Simulation summary

Formula  Space group  System  Theory  Remark  Result
Si<sub>2</sub>CN<sub>4</sub>  #41  platinum-on-carbon substitution (PtC)  DD-RSH-CAM  -  distance between Pt and its nearest neighbor N in the -1 charge state 1.75 Å; platinum displacement from the lattice site in the -1 charge state 0.50 Å; distance between Pt and its nearest neighbor N in the -2 charge state 1.78 Å; platinum displacement from the lattice site in the -2 charge state 0.58 Å; distance between Pt and its nearest neighbor N in the -3 charge state 1.95 Å; platinum displacement from the lattice site in the -3 charge state 0.83 Å
amorphous Ga-Zn oxide (Ga:Zn = 5:1)  -  O vacancy holding two H (charge +2)  r2SCAN meta-GGA  not checked against measurements; a learned potential made the glass; with the core hole its sign may differ  1σ of the initial-state O 1s ΔBE across 8 sites (mean over non-OH O within 4 Å of the defect, vs. the same atoms without the defect) 0.06 eV
aqueous reaction of water with the InN model cluster InF<sub>2</sub>(H<sub>2</sub>O)-NHIn(OH)<sub>2</sub>(H<sub>2</sub>O) that breaks the In–N bond  -  pure-water hydrolysis, 3 explicit water molecules added  B3LYP-D4/C-PCM  this method missed its lab check; the metal has fewer neighbors than in many solids, so may react far more easily than its film; the metal may hold too few waters; ωB97M-V's barriers on metals are below measured ones; forms with a further bridge, which can be much lower, were left out  ΔG at 25 °C from the lower to the upper of the two points defining the ωB97M-V barrier 66.9 kJ/mol
pristine monoclinic HfO<sub>2</sub>(-111)  -  N atom (in C4H12NSi; bonded to 2 C and Si, and to Hf of the surface) of the adsorbed product of the step SiH2(NEt2)2 → SiH2(NEt2)* + NEt2*, adsorption density 0.76 nm⁻²  r2SCAN on r2SCAN+rVV10 geometries  the product may have lower forms  net Bader charge of the nitrogen atom in the ground state -1.51 e; net Bader charge of the core-ionized nitrogen atom, core-hole charge included -1.32 e; screening electrons gained by the adsorbate with the core hole (Bader count, which overstates charge transfer) 0.18
cubic Y2O3  Ia-3  Ca on Y's site next to Ca on Y's site, charge -1, spin 1/2, on the Y site with 6 O at a mean 2.28 Å and the Y site with 6 O at a mean 2.28 Å, about C1 symmetry, nucleus: Ca with 6 O at 2.24 to 2.63 Å, part of the defect, 2.63 Å from the atom with the most spin  r2SCAN on HSE06 geometries  this charge is never the stable one  eQV_zz/h for ⁴³Ca -2.08 MHz; N↑ − N↓ in the atom's Voronoi cell 0.000 electrons
single Ni adatom on the Ir(110) surface  -  -  RPBE  the same calculation in r2SCAN+rVV10 missed its lab check on barriers  adatom migration barrier for hopping in the most favourable direction 0.656 eV; activation energy for adatom hopping in the second easiest direction 1.132 eV; activation energy for adatom exchange with a surface atom 1.177 eV
oxygen vacancy near the HfO<sub>2</sub>/GaAs(110) interface  -  0.0 Å into the GaAs from interface 1, the upper (110) face of GaAs against HfO2, at a site bonded to 1 Ga + 1 Hf, Fermi level at the VBM of GaAs, against O2 molecules  HISS  one site in one model; not checked against measurements  E<sub>f</sub> (q = +2) 4.11 eV; E<sub>f</sub> (q = +1) 4.30 eV; E<sub>f</sub> (q = 0) 4.33 eV; E<sub>f</sub> (q = -1) 5.77 eV; E<sub>f</sub> (q = -2) 7.21 eV
Br-doped ZnTe (F-43m, 6.25% of Te sites substituted, 1.1×10²¹ cm⁻³)  -  neutral dopants in a periodic supercell, lattice constants fixed at the undoped r2SCAN+rVV10 values, without SOC  TASK on r2SCAN geometries  the same calculation in HSE06 missed its lab check  calculated bandgap shift of the undoped host with the same number of added electrons and a uniform compensating background -0.040 eV